First-principles data

We ran CHGNet 0.3.0 (machine-learned potential) on SnHfO$_{4}$ [P$\bar{4}$m2, no. 115] (remark: without LO-TO splitting) and found that its top zone-centre optical mode is 611 1/cm.
When Ni$_{4}$Ti$_{3}$ [R$\bar{3}$, no. 148] (+3.38% shear strain between [11-20] and [1-100]) is calculated with DFT-r2SCAN, the near-Fermi-level density of states (DOS, window half-width ≈ 0.4 eV) is 0.786 states/eV per atom, the total energy per atom referenced to zero strain is 1.975 meV per atom and the tangential stress is 1.418 GPa.
We ran DFT-PBE on rutile MgF$_{2}$ [P4$_{2}$/mnm, no. 136] (started as Pnnm) and found that its crystal density is 3.035 g/cc, its average nearest-neighbor distance is 2.016 Å, its cell parameter a is 4.696 Å, its length of lattice vector c is 3.091 Å and its minimum distance from Mg to any other atom is 2.016 Å. Measurements on it find a density of 3.18 g/cm³ (sellaite) and a = 4.621, c = 3.053 Å.
We ran MACE-MPA-0+D3(BJ) (machine-learned potential) on ordered Hf$_{0.5}$Zr$_{0.5}$O$_{2}$ [Pc, no. 7] (-0.5% uniaxial strain along [100]) and found that its V/N is 11.8 Å³/atom.
We ran DFT-HSE06 on YRbOTe [Pmm2, no. 25] and found that its calculated min. direct gap is 0.909 eV.
When RuTiCa$_{2}$O$_{6}$ [Pmm2, no. 25] is calculated with DFT-PBEsol, the heat of formation is -2.53 eV/atom.
We ran DFT-PBEsol on TiCs$_{2}$F$_{6}$ [P$\bar{3}$m1, no. 164] (-0.75% biaxial strain in the (0001) plane) and found that its cell parameter a is 6.104 Å, its length of lattice vector c is 5.037 Å, its crystal density is 4.369 g/cc, its average nearest-neighbor distance is 2.148 Å, its shortest bond length from Cs to its first coordination sphere is 3.095 Å and its largest Cs–ligand distance in the first coordination shell is 3.247 Å. In the lab, unstrained TiCs2F6 (P-3m1) shows a density of 4.1 g/cm³. In the lab, unstrained TiCs2F6 (hexagonal, P-3m1) shows a = 6.15, c = 4.96 Å (X-ray diffraction).
We ran SevenNet-0 (machine-learned potential) on MnFePtPd [Pmmm] (at 2.5 GPa) and found that its V/N is 13.4 Å³/atom.
When GeSi$_{5}$ [C2/m, no. 12] (+3.6% biaxial strain in the (100) plane, other dimensions held) is calculated with DFT-PBEsol, the average nearest-neighbor distance is 2.407 Å, the shortest bond length from Ge to its first coordination sphere is 2.448 Å and the largest Ge–ligand distance in the first coordination shell is 2.466 Å.
When a sheet of Sb4Se3Te3 (-3% biaxial strain in its plane) is calculated with DFT (LDA), the average electron effective mass is 0.13 m_e.
We ran DFT-PBE on NiFe$_{3}$B$_{4}$ [Cm, no. 8] (-1% uniaxial strain along [100]) and found that its cell parameter a is 5.708 Å, its cell parameter along the b axis is 5.997 Å, its length of lattice vector c is 3.967 Å, its crystal density is 7.058 g/cc, its average nearest-neighbor distance is 1.966 Å and its shortest bond length from Ni to its first coordination sphere is 2.119 Å.
We ran DFT-PBEsol on B2 ScMg [Pm$\bar{3}$m, no. 221] (-1.6% uniaxial strain along [110]) and found that its V/N is 22.4 Å³/atom.
We ran DFT-PBE on CuBi [R-3m] and found that its near-Fermi-level density of states (DOS, window half-width ≈ 0.2 eV) is 0.469 states/eV per atom and its mean magnitude of the group velocity on the Fermi surface is 11.75 10⁵ m/s.
We ran PET-MAD-S 1.6 (machine-learned potential) on AgLi$_{2}$SbO$_{4}$ [P$\bar{6}$m2, no. 187] (remark: without LO-TO splitting) and found that its top zone-centre optical mode is 631 1/cm.
We ran MACE-MPA-0 (machine-learned potential) on SnHfMg$_{4}$O$_{8}$ [C2/m, no. 12] and found that its K$_{0}$ is 137 GPa.
We ran DFT-PBEsol on AlGaTi [I4$_{1}$md, no. 109] (+2% uniaxial strain along [001]) and found that its mean strain normal to the load axis is -0.405 %.
We ran DFT-r2SCAN on PbZnSi [P6$_{3}$/mmc, no. 194] (remark: doubtful) and found that its near-Fermi-level density of states (DOS, window half-width ≈ 0.2 eV) is 0.455 states/eV per atom.
We ran DFT-PBEsol on ordered Cd$_{0.5}$Zn$_{0.5}$Te [P3m1, no. 156] and found that its V/N is 31.0 Å³/atom.
We ran DFT-PBEsol on ZnSnTe$_{2}$ [R$\bar{3}$m, no. 166] (at 3 GPa) and found that its cell parameter a is 4.118 Å, its length of lattice vector c is 20.45 Å, its crystal density is 7.287 g/cc, its average nearest-neighbor distance is 2.874 Å, its shortest bond length from Te to its first coordination sphere is 2.818 Å and its largest Te–ligand distance in the first coordination shell is 3.040 Å.
We ran PET-OMat-S+D3(BJ) (machine-learned potential) on ordered Zn$_{0.5}$Hg$_{0.5}$I$_{2}$ [P$\bar{4}$m2, no. 115] (+1.2% biaxial strain in the (001) plane) and found that its lowest zone-centre optic mode frequency (negative when imaginary) is 13.12 1/cm.
When a sheet of Bi2Sb4Se3Te6 is calculated with DFT-PBE, the E$_{vac}$ − E$_{VBM}$ is 5.14 eV.
When cubic BaZrO3 [Pm-3m] (started as Amm2) is calculated with BLYP (remark: doubtful: it includes the strain energy of another functional's geometry), the energy relative to the P63/mmc phase is -50.25 meV per atom.
We ran DFT-PBEsol on a nanosheet of Cs$_{2}$O and found that its cell parameter a is 4.127 Å, its average nearest-neighbor distance is 2.822 Å and its thickness between the outermost atoms is 3.024 Å.
When alpha-AlLiO$_{2}$ (+1.5% biaxial strain in the (0001) plane) is calculated with PBE+D4, the average electron effective mass is 0.50 m_e.